the dissociation of adsorbed CH$_2$CNCCH$_2$ into adsorbed CH$_2$CNCCH and H on the Co/Si-terminated CoSi$_2$(110) surface was studied in rev-vdW-DF2 (remark: this method missed its lab check), where its barrier height from the adsorbed reactant to the transition state equals 0.89 eV.